{"formula": "β-Si3N4(0001) with 6.0 NH2 and 6.0 NH per nm²", "case": "Cl atom (bonded to 3 F, and to N of the surface) of intact adsorbed ClF3, coverage 0.67 per nm²", "xc": "PBEsol ΔSCF on r²SCAN+rVV10 geometries", "remark": "its lab check passed, but had no case like this; at best metastable, as a reacted form is lower; less sure, as electrons probably drifted into a level that the hole pulls down", "Cl 2p3/2 binding energy (referenced to the vacuum level of the adsorbate-free surface, calibrated to one measured line) [eV]": 206.90}
{"formula": "W(110)/m-HfO2(010)/W(110) stack with 5.6 extra O atoms per nm²", "case": "O atom (bonded to 4 Hf at 2.12 to 2.39 Å; 3.5 Å from the defect's centre; 4.1 Å into the monoclinic HfO2(010) from the electrode's outer plane) at N on O's site (1.7 Å into the monoclinic HfO2(010) from the electrode's outer plane) in a stack", "xc": "LAK ΔSCF on r²SCAN geometries", "remark": "atoms' shifts narrowly missed their lab check; one small model of the interface; the oxide's binding energies are probably too high", "O 1s binding energy relative to the Fermi level, calibrated to one measured line [eV]": 531.40}
{"formula": "Ir(111) surface with a 1/4 ML (2×2) oxygen overlayer in fcc hollow sites", "case": "surface Ir atom (bonded to H and 9 Ir, and to C of the adsorbate; 1.2 Å below the adsorbate-free surface's top heavy atom) beside intact adsorbed CH2, at a coverage of 0.98/nm²", "xc": "r²SCAN+rVV10", "remark": "partly dissociated, with a bond stretched by over 18%; at best metastable, as a reacted form is lower", "Ir–H bond length [Å]": 1.74, "Ir-Ir bond length (min) [Å]": 2.69, "maximum bond distance r_max(Ir–Ir) [Å]": 2.76, "iridium–carbon bond distance to the adsorbate [Å]": 2.18}
{"formula": "amorphous In-Ga-Zn oxide (In:Ga:Zn = 4:2:3)", "case": "Ga atom (bonded to 4 O; 3.82 Å from the defect) at interstitial H (charge +1; as a hydroxyl; nearest metals Ga at 2.4 Å, Zn at 2.5 Å, In at 2.5 Å, Zn at 2.7 Å and In at 2.7 Å)", "xc": "LAK on r²SCAN geometries", "remark": "such values missed their lab check; a learned potential made the glass", "quadrupole interaction constant C_Q of the ⁷¹Ga nucleus [MHz]": 17.5}
{"formula": "polar orthorhombic (Pca21) Hf0.5Zr0.5O2 with Al on 6.25% of the cation sites and compensating vacancies on 1.56% of the O sites", "case": "0% biaxially strained (111) film, disorder represented by a single Hf15Zr15Al2O63 SQS, concerted polarization flip via Pbcm as the oxygens pass between cations from one side of their plane to the other", "xc": "r²SCAN+rVV10", "remark": "not checked against measurements", "polarization switching barrier [meV per formula unit]": 144.8, "energy difference between the reversed and initial states at fixed dopant positions [meV per formula unit]": 12.6, "half of the polarisation reversal 2P_s along the c-axis [μC/cm2]": 72.8, "spontaneous polarization along the film normal [μC/cm2]": 42.5}
{"formula": "gamma-InSe", "sg": "R3m", "case": "P on Se's site, on the 3a site with 3 In neighbours at a mean 2.65 Å", "xc": "HSE06", "remark": "may be too deep; not checked against measurements", "transition level ε(0/−1) measured from the VBM [eV]": 0.15, "transition level ε(0/−1) measured down from the CBM [eV]": 1.01}
{"formula": "monoclinic (P21/c) HfO2 with Mg on 3.12% of the cation sites and compensating vacancies on 1.56% of the O sites", "case": "clamped to the polar phase's (111) plane at 0% biaxial strain, in its own lowest orientation, one quasi-random Hf31MgO63 cell", "xc": "r²SCAN+rVV10", "remark": "the monoclinic phase is strongly distorted", "effective number of nearest neighbors of Mg": 5.2, "average bond length l_av of Mg [Å]": 2.096, "effective number of nearest neighbors of Hf": 6.2, "average bond length l_av of Hf [Å]": 2.111, "effective number of nearest neighbors of O": 3.2, "average bond length l_av of O [Å]": 2.114}
{"formula": "IGZO (InGaZnO4)", "sg": "P2/m, no. 10", "case": "substitutional antimony impurity at the gallium site, ordered-cation model, N↑ − N↓ equivalent to 0 μB at q = +2 and 1 μB at q = +1", "xc": "HSE06", "remark": "one charge is never the lowest (negative U); such energies were too low in their lab check", "vertical optical ionization energy, electron to the conduction band, initial charge state +1 [eV]": 1.63, "vertical photoluminescence energy for hole capture at charge +1 [eV]": 1.39}
{"formula": "unsupported (001) nanosheet comprising 6 cationic layers of t-ZrO2 (P42/nmc)", "case": "hkl in the 3.6 × 3.6 × 5.2 Å cell setting, O → 2 Cl substitution at a coverage of 1 per 26 Å² on each surface", "xc": "r²SCAN+rVV10", "remark": "not checked against measurements; it may have no barrier to the lower form; only metastable", "interlayer spacing between cation layers 1 and 2 (numbered from the surface, averaged over both faces) [Å]": 2.524, "interlayer spacing between cation layers 2 and 3 (numbered from the surface, averaged over both faces) [Å]": 2.606, "interlayer spacing between cation layers 3 and 4 (numbered from the surface, averaged over both faces) [Å]": 2.587}
{"formula": "gas-phase reaction e + MoCl(OH) → Mo(OH) + Cl⁺ + 2e", "xc": "r²SCAN-D4//ωB97X-D3(BJ)", "remark": "not checked against measurements", "thermodynamic threshold (T = 0 K) [eV]": 17.26}
{"formula": "gas-phase ligand exchange Al(CH3)2Cl + Al(CH3)2Cl → Al(CH3)Cl2 + Al(CH3)3", "xc": "collision-limit rate theory on ωB97M-V//ωB97X-D3(BJ)", "remark": "not checked against measurements; no saddle was found, and the real rate may be far lower", "log10 of an upper limit on the rate constant (cm³ molecule⁻¹ s⁻¹) at 100 °C in the high-pressure limit": -12.4, "log10 of an upper limit on the rate constant (cm³ molecule⁻¹ s⁻¹) at 200 °C in the high-pressure limit": -11.9, "log10 of an upper limit on the rate constant (cm³ molecule⁻¹ s⁻¹) at 300 °C in the high-pressure limit": -11.5, "log10 of an upper limit on the rate constant (cm³ molecule⁻¹ s⁻¹) at 400 °C in the high-pressure limit": -11.2}
{"formula": "amorphous In-Ga-Zn oxide (In:Ga:Zn = 10:1:1)", "case": "O atom (bonded to 4 In; 3.90 Å from the defect) at an O vacancy holding one H (charge -1; as H on metal; the missing O was bonded to 3 In and 1 Zn; nearest metals In at 1.7 Å, In at 2.0 Å, In at 2.3 Å, In at 3.5 Å and In at 3.9 Å)", "xc": "LAK on r²SCAN geometries", "remark": "such values missed their lab check; a learned potential made the glass; it may ionize in a larger cell; metals trap two of the electrons, and in HSE06 such forms are almost never as stable as charge +1", "electric quadrupole coupling constant C_Q of the O-17 nucleus [MHz]": 1.49}
{"formula": "rutile tin dioxide", "sg": "P4_2/mnm, no. 136", "case": "manganese interstitial defect", "xc": "DD-RSH-CAM", "remark": "a lower state may be missing; less sure for a partly filled d or f shell; a charge may not be stable; the host's gap may be too wide; this method missed its lab check", "transition level ε(+4/+3) measured from the VBM [eV]": 0.77, "transition level ε(+4/+3) measured down from the CBM [eV]": 3.38}
{"formula": "diamond cubic silicon", "case": "pair made of boron on a lattice site and gallium on a lattice site, charge -1, spin 1/2, about C3v symmetry, nucleus: Si with 1 B at 2.05 Å and 3 Si at 2.39 to 2.40 Å, 2.05 Å from the atom with the most spin, mean of 3 alike", "xc": "DD-PBE0 on HSE06 geometries", "remark": "probably depends on the cell's size; rough, as it's sensitive to the k-mesh; the isotropic part lacks core polarization", "isotropic hyperfine interaction with the ²⁹Si nucleus [MHz]": 7.11, "A_dip(²⁹Si) (A∥ = A_iso + 2A_dip) [MHz]": -1.46}
{"formula": "cyclo[CH2CH2CHCHCH2CHCHCH] surface species on rhodium (211)", "xc": "rev-vdW-DF2", "remark": "this method missed its lab check", "formation energy referenced to gas-phase CH4 and H2 [eV]": 5.61}
{"formula": "MoF5 + SiI3 → MoF4 + SiFI3 reaction with all species adsorbed on Si-terminated Mo3Si(110)", "xc": "harmonic transition-state theory on RPBE//rev-vdW-DF2", "remark": "a bond is so stretched that an adsorbate may be little more than its pieces", "log10 k_b (s⁻¹ per site, unit coverages) at 300 °C": -6.2}
{"formula": "Si0.5Ge0.5(100)(2×1)-H with all dimer atoms singly H-terminated", "case": "reaction Si-H* + SiH3(NiPr2) → Si-SiH3* + HNiPr2 (ligand exchange on a hydrogen-ended surface), 1.22 nm² supercell", "xc": "ωB97M-V//r²SCAN+rVV10", "remark": "not checked against measurements; one random arrangement of the alloy; the by-product is still bonded", "reaction energy ΔE, separated reactants → adsorbed products (before desorption) [eV]": -0.05, "desorption energy of the gaseous product [eV]": 0.10}
{"formula": "wurtzite AlN with Be on 8.33% of the cation sites and O on 8.33% of the anion sites", "case": "stress-free, one quasi-random Al44Be4N44O4 cell, single domain", "xc": "r2SCAN", "remark": "not checked against measurements", "stiffness coefficient C11 [GPa]": 368, "stiffness coefficient C12 [GPa]": 119, "stiffness coefficient C13 [GPa]": 97, "stiffness coefficient C33 [GPa]": 373, "stiffness coefficient C44 [GPa]": 118}
{"formula": "gas-phase reaction Hf(OH)3 → Hf(OH)2 + OH", "xc": "ωB97M(2)//PBE0-D3(BJ)", "remark": "not checked against measurements", "bond dissociation energy at 298 K (as an enthalpy) [kJ/mol]": 518.5}
{"formula": "carbon (C)", "sg": "Fd-3m, no. 227", "case": "pair made of interstitial carbon and interstitial carbon, charge -1, spin 1/2, about C1 symmetry, nucleus: C with 4 C at 1.49 to 1.58 Å, 4.11 Å from the atom with the most spin", "xc": "HSE06", "A_iso(¹³C) [MHz]": 51.3, "anisotropic ¹³C HFC A_aniso (A∥ = A_iso + 2A_aniso) [MHz]": 4.00, "net unpaired spin inside the atomic Voronoi polyhedron [electrons]": 0.038, "local s-channel spin population (PAW-sphere projection) [electrons]": 0.007, "spin-up minus spin-down p occupation in the atom's PAW sphere [electrons]": 0.022}
{"formula": "the gas-phase dissociative ionization e⁻ + MoCpBr2 → MoCpBr⁺ + Br + 2 e⁻", "xc": "ωB97M-V//ωB97X-D3(BJ)", "remark": "not checked against measurements", "thermodynamic threshold (T = 0 K) [eV]": 9.89}
{"formula": "bare NiSi(010), in the setting Pnma, whose b is the shortest axis", "case": "surface Ni atom (bonded to 4 Si, and to S of the adsorbate; 0.1 Å above the adsorbate-free surface's top heavy atom) beside intact adsorbed COS, coverage 0.89 per nm²", "xc": "r²SCAN ΔSCF on r²SCAN+rVV10 geometries", "remark": "its lab check passed, but had no case like this; the thin slab distorts; the surface is metastable, as it has a lower form", "nickel 2p3/2 core-electron binding energy shift (ΔCEBE) from the same level in the substrate [eV]": -0.79, "Ni 2p3/2 core-level shift excluding final-state screening, relative to the same line of the substrate [eV]": -0.78, "screening component of the substrate-referenced nickel 2p3/2 binding-energy shift [eV]": -0.01}
{"formula": "gaseous TaBr", "case": "name: tantalum monobromide", "xc": "CCSD(T)//ωB97X-D3(BJ)", "remark": "not checked against measurements; a ground state's spin is unsure; not a one-electron transition, so may not be a spectrum's first strong band", "EA (vertical) [eV]": 1.15}
{"formula": "initially bare bixbyite In2O3(111), after replacing 0.6 O per nm² by S", "case": "1.78 nm² supercell", "xc": "r²SCAN+rVV10", "remark": "from a provisional projection", "S-In ICOHP (avg.), added S attached to 3 In [eV]": -4.32, "mean S-In bond order (ICOBI) for added S bonded to 3 In": 0.68}